{"compound": "m-hafnium oxide", "system": "substitutional W impurity at the Hf site (WHf), total spin moment of 2 μB in the -2 charge state and 1 μB in the -3 charge state, with a metastable structure in the -2 charge state", "method": "DD-r²SCAN", "remark": "one charge is never the lowest (negative U); the same atoms are lower as another defect; from an extrapolated curve; such values missed their lab check", "lattice relaxation energy in charge state -3, starting from the relaxed structure of charge state -2 [eV]": 2.99}
{"compound": "alpha-alumina", "space_group": "R-3c", "system": "substitutional P impurity at the O site (PO), total magnetic moment 0 μB for q = +1 and 1 μB for q = 0", "method": "r2SCAN meta-GGA", "remark": "a lower electronic state was found; such values missed their lab check", "lattice relaxation energy in charge state +1, starting from the relaxed structure of charge state 0 [eV]": 1.70, "S (q = +1, from the q = 0 geometry)": 26, "1D effective phonon energy ħΩ, charge +1, +1/0 CCD [meV]": 57, "lattice relaxation energy in charge state 0, starting from the relaxed structure of charge state +1 [eV]": 3.12, "S (q = 0, from the q = +1 geometry)": 62, "1D effective phonon energy ħΩ, charge 0, +1/0 CCD [meV]": 47}
{"compound": "4H-silicon carbide", "system": "vacant C site (VC), quasi-cubic C site, spin moment 0 μB in charge state 0 and 1 μB in charge state -1", "method": "DD-r²SCAN", "remark": "a lower electronic state was found; one charge is never the lowest (negative U); such values missed their lab check", "lattice relaxation energy in charge state 0, starting from the relaxed structure of charge state -1 [eV]": 0.77, "S (q = 0, from the q = -1 geometry)": 21, "1D effective phonon energy ħΩ, charge 0, 0/-1 CCD [meV]": 34, "lattice relaxation energy in charge state -1, starting from the relaxed structure of charge state 0 [eV]": 0.57, "S (q = -1, from the q = 0 geometry)": 18, "1D effective phonon energy ħΩ, charge -1, 0/-1 CCD [meV]": 27}
{"compound": "diamond cubic Si", "space_group": "Fd-3m", "system": "Ga on Si's site next to Pt on Si's site, net spin 1 μB at charge 0 and 0 μB at charge -1", "method": "HSE06 hybrid DFT", "remark": "the spin is unsure; such values missed their lab check", "lattice relaxation energy in charge state 0, starting from the relaxed structure of charge state -1 [eV]": 0.18, "S (q = 0, from the q = -1 geometry)": 14, "1D effective phonon energy ħΩ, charge 0, 0/-1 CCD [meV]": 13, "lattice relaxation energy in charge state -1, starting from the relaxed structure of charge state 0 [eV]": 0.18, "S (q = -1, from the q = 0 geometry)": 14, "1D effective phonon energy ħΩ, charge -1, 0/-1 CCD [meV]": 13}
{"compound": "beta-silicon nitride", "space_group": "P63/m", "system": "substitutional P impurity at the N site (PN), N site in a shell of 3 Si, mean radius 1.74 Å, charge states 0 and -1 with net moments of 0 μB and 1 μB respectively", "method": "HSE06 hybrid DFT", "remark": "one charge is never the lowest (negative U); such values missed their lab check", "lattice relaxation energy in charge state 0, starting from the relaxed structure of charge state -1 [eV]": 1.88, "S (q = 0, from the q = -1 geometry)": 35, "1D effective phonon energy ħΩ, charge 0, 0/-1 CCD [meV]": 51, "1D effective phonon energy ħΩ, charge -1, 0/-1 CCD [meV]": 50, "full width at half maximum of the emission band at 0 K for hole capture at charge -1 [eV]": 0.79}
{"compound": "alpha-quartz SiO2", "space_group": "P3221", "system": "vacancy of O next to a vacancy of Si, net spin 1 μB at charge +1 and 0 μB at charge 0", "method": "HISS", "remark": "one charge is never the lowest (negative U); such values missed their lab check", "lattice relaxation energy in charge state +1, starting from the relaxed structure of charge state 0 [eV]": 1.94, "S (q = +1, from the q = 0 geometry)": 51, "1D effective phonon energy ħΩ, charge +1, +1/0 CCD [meV]": 33, "lattice relaxation energy in charge state 0, starting from the relaxed structure of charge state +1 [eV]": 2.25, "S (q = 0, from the q = +1 geometry)": 52, "1D effective phonon energy ħΩ, charge 0, +1/0 CCD [meV]": 39}
{"compound": "IGZO (InGaZnO4)", "space_group": "P2/m", "system": "vacancy-Al pair (VO–AlZn), cation-ordered structure, O site coordinated by 2 Ga + 2 Zn, average distance 2.03 Å, total magnetic moment 1 μB for q = +2 and 0 μB for q = +1, metastable configuration for q = +2", "method": "HSE06 hybrid DFT", "remark": "one charge is never the lowest (negative U); the pair isn't bound at some charges; such values missed their lab check", "lattice relaxation energy in charge state +2, starting from the relaxed structure of charge state +1 [eV]": 1.28, "S (q = +2, from the q = +1 geometry)": 60, "1D effective phonon energy ħΩ, charge +2, +2/+1 CCD [meV]": 18, "lattice relaxation energy in charge state +1, starting from the relaxed structure of charge state +2 [eV]": 1.16, "S (q = +1, from the q = +2 geometry)": 49, "1D effective phonon energy ħΩ, charge +1, +2/+1 CCD [meV]": 20}
{"compound": "gallium nitride (GaN)", "system": "vacancy-Sn pair (VGa–SnGa), total magnetic moment 2 μB for q = 0 and 1 μB for q = -1", "method": "DD-r²SCAN", "remark": "such values missed their lab check", "lattice relaxation energy in charge state 0, starting from the relaxed structure of charge state -1 [eV]": 0.63, "S (q = 0, from the q = -1 geometry)": 15, "1D effective phonon energy ħΩ, charge 0, 0/-1 CCD [meV]": 37, "lattice relaxation energy in charge state -1, starting from the relaxed structure of charge state 0 [eV]": 0.65, "S (q = -1, from the q = 0 geometry)": 15, "1D effective phonon energy ħΩ, charge -1, 0/-1 CCD [meV]": 39}
{"compound": "germanium (Ge)", "system": "N–vacancy pair (VGe–NGe), total magnetic moment 0 μB for q = -1 and 1 μB for q = -2", "method": "DD-r²SCAN", "remark": "the spin is unsure; depends on the cell's size; such values missed their lab check", "lattice relaxation energy in charge state -1, starting from the relaxed structure of charge state -2 [eV]": 0.04, "S (q = -1, from the q = -2 geometry)": 4.7, "1D effective phonon energy ħΩ, charge -1, -1/-2 CCD [meV]": 9, "lattice relaxation energy in charge state -2, starting from the relaxed structure of charge state -1 [eV]": 0.07, "S (q = -2, from the q = -1 geometry)": 6.9, "1D effective phonon energy ħΩ, charge -2, -1/-2 CCD [meV]": 10}